When monoclinic thallium silver palladium oxide Tl2Ag2PdO6 (space group C2/m) is calculated with r²SCAN, the hole mass mh at 4 degrees from [101] is 1.6 mₑ, the mh* (∥ b) is 2.2 mₑ and the effective mass of holes in the [10−1] direction is 4.5 mₑ.

When tetragonal Ag-Al-Sn compound Ag4AlSn (space group P4/mmm) is calculated with r²SCAN, the Re(ε) at 633 nm is -20 and the Im(ε) at 633 nm is 24.

When Nb3AlB4 (space group Pmmm) is calculated with r²SCAN (remark: metallic, and in good metals electrons carry most of the heat), the bulk/shear modulus ratio is 1.78, the longitudinal wave velocity is 7.90 km s⁻¹, the transverse acoustic velocity is 4.48 km s⁻¹, the average speed of sound is 4.98 km s⁻¹, the Debye temperature TD is 666 K and the κph,min is 1.9 W/(m·K).

We ran r²SCAN on rhombohedral lithium magnesium fluoride LiMgF3 (space group R3c) and found that its Mg NQCC (absolute value) is 0.559 MHz, its maximum magnesium nuclear quadrupole resonance (NQR) frequency is 0.168 MHz, its principal component of the electric field gradient at the fluorine site is 3.25 ×10²¹ V/m² and its EFG asymmetry (F) is 0.69.

When NaNpO2(OH)2 (space group P212121) is calculated with r²SCAN, the G-modulus is 28.0 GPa, the Young's modulus E is 71.9 GPa, the Poisson's ratio ν is 0.28, the calculated density is 6.03 g/cm³, the bulk modulus (K) is 54.8 GPa and the Ranganathan–Ostoja-Starzewski anisotropy index is 1.4.

We ran r²SCAN on cubic Ba2BiO6Te (space group Fm-3m) and found that its incompressibility is 125 GPa.

When triclinic AgF6Ge (space group P-1) is calculated with r²SCAN, the G-modulus is 17.3 GPa, the Young's modulus E is 43.4 GPa, the Poisson's ratio ν is 0.26, the calculated density is 4.72 g/cm³, the bulk modulus (K) is 27.4 GPa and the Ranganathan–Ostoja-Starzewski anisotropy index is 6.0.

We ran r²SCAN on monoclinic AsGeMo (space group C2/m) and found that its E_form is -0.16 eV per atom.

We ran HSE on cubic copper iron rhodium selenide CuFeRh4Se8 (space group F-43m) and found that its calculated direct band gap is 1.05 eV.

When LiRhSn4 (space group I4/mcm) is calculated with r²SCAN, the principal component of the electric field gradient at the tin site is -7.75 ×10²¹ V/m² and the EFG asymmetry (Sn) is 0.66.

When cubic V-Ru-Rh-Zn compound VRuRhZn (space group F-43m) is calculated with r²SCAN, the intensity reflection coefficient at 450 nm is 70 %, the intensity reflection coefficient at 550 nm is 66 %, the intensity reflection coefficient at 633 nm is 63 % and the intensity reflection coefficient at 650 nm is 64 %.

When cubic niobium rhodium antimonide NbRhSb (space group F-43m) is calculated with r²SCAN, the Nb 4d PDOS per atom integrated over occupied states is 4.2, the EF-referenced center of mass of the occupied Nb 4d partial DOS is -3.09 eV, the Rh 4d PDOS per atom integrated over occupied states is 8.3, the EF-referenced center of mass of the occupied Rh 4d partial DOS is -4.20 eV, the Sb 5s PDOS per atom integrated over occupied states is 1.5 and the EF-referenced center of mass of the occupied Sb 5s partial DOS is -11.20 eV.

When hexagonal scandium indium gallium carbide Sc4InGaC2 (space group P-6m2) is calculated with r²SCAN, the L* is 75, the CIELAB red-green coordinate a* is 0.00, the b* value is 10 and the CIE 1976 a,b chroma is 10.

When LiScF4 (space group I41/a) is calculated with r²SCAN, the Sc NQCC (absolute value) is 0.384 MHz, the maximum scandium nuclear quadrupole resonance (NQR) frequency is 0.082 MHz, the principal component of the electric field gradient at the fluorine site is -4.34 ×10²¹ V/m² and the EFG asymmetry (F) is 0.90.

We ran r²SCAN on Sr2CaAl2P4 (space group C2/m) and found that its volume per atom is 23.4 Å³/atom.

When Pr(NH2SO3)3·2H2O (space group P-1) is calculated with r2SCAN+rVV10, the E_form is -1.26 eV per atom.

When trigonal barium magnesium rhenium oxide Ba3MgRe2O9 (space group P-3m1) is calculated with r²SCAN, the me* is 1.40 mₑ.

We ran r²SCAN on CuSe2 (space group Pnnm) and found that its L* is 62, its CIELAB red-green coordinate a* is 0.00, its b* value is -11 and its CIE 1976 a,b chroma is 11.

We ran r2SCAN+rVV10 on RbNa2VS4 (space group I-42m) and found that its hull distance is 37 meV per atom, its cohesion energy is 3.80 eV per atom and its calculated density is 2.46 g/cm³.

We ran r²SCAN on tetragonal B2Hf2Ru5Sb (space group P4/mbm) and found that its Sb 5s PDOS per atom integrated over occupied states is 1.3, its EF-referenced center of mass of the occupied Sb 5s partial DOS is -11.13 eV, its Sb 5p PDOS per atom integrated over occupied states is 3.1 and its EF-referenced center of mass of the occupied Sb 5p partial DOS is -4.93 eV.

We ran r²SCAN on orthorhombic La-Rh-Ga compound La2Rh5Ga4 (space group Fmmm) and found that its intensity reflection coefficient at 450 nm is 51 %, its intensity reflection coefficient at 550 nm is 52 %, its intensity reflection coefficient at 633 nm is 56 % and its intensity reflection coefficient at 650 nm is 57 %.

We ran r²SCAN on SrAgP (space group I41md) and found that its effective mass of holes in the a–b plane is 0.43 mₑ and its m*h,∥c is 0.85 mₑ.

We ran r2SCAN+rVV10 on the 237Np Mössbauer spectrum of K3NpZr2Te6 (space group P-1) and found that its Np isomer shift relative to NpAl2 is 22 mm/s.

We ran r2SCAN+rVV10 on orthorhombic Nb2ORb4S10 (space group Pca21) and found that its hull distance is 1 meV per atom, its cohesion energy is 4.21 eV per atom and its calculated density is 3.20 g/cm³.

When NaPuF5 (space group P-1) is calculated with r²SCAN, the E_form is -3.63 eV per atom.

When trigonal nickel indium plutonium oxide NiInPuO6 (space group P-31c) is calculated with r2SCAN+U, the magnitude of the Ni spin magnetic moment with spin-orbit coupling is 1.67 Bohr magnetons and the magnitude of the Pu spin magnetic moment with spin-orbit coupling is 1.15 Bohr magnetons.

When monoclinic F4Mn3O2 (space group C2) is calculated with r2SCAN+U, the volume per atom is 11.6 Å³/atom.

We ran r2SCAN+rVV10 on triclinic C6H24N4O8 (space group P-1) and found that its calculated direct band gap is 5.01 eV.

When orthorhombic Lu-Ni-Ga compound LuNiGa2 (space group Cmcm) is calculated with r²SCAN, the average net Bader charge per Lu atom is 1.58 e, the average net Bader charge per Ni atom is -0.88 e and the average net Bader charge per Ga atom is -0.35 e.

When CaIr2Ge4 (space group Pnma) is calculated with r²SCAN, the calculated fundamental gap including spin–orbit effects is 0.00 eV.

We ran r²SCAN on YNbO4 (space group C2/m) and found that its principal component of the electric field gradient at the yttrium site is 1.91 ×10²¹ V/m², its EFG asymmetry (Y) is 0.01, its principal component of the electric field gradient at the niobium site is -3.99 ×10²¹ V/m², its EFG asymmetry (Nb) is 0.06, its Nb NQCC (absolute value) is 30.9 MHz and its maximum niobium nuclear quadrupole resonance (NQR) frequency is 5.14 MHz.

When Fe2Se3S (space group Pm) is calculated with r²SCAN, the 44 component of the elastic stiffness tensor in Voigt notation is 83.4 GPa, the 55 component of the elastic stiffness tensor in Voigt notation is 120 GPa, the 66 component of the elastic stiffness tensor in Voigt notation is 116 GPa, the 15 component of the elastic stiffness tensor in Voigt notation is 3.8 GPa, the 25 component of the elastic stiffness tensor in Voigt notation is -0.8 GPa and the 35 component of the elastic stiffness tensor in Voigt notation is -3.8 GPa.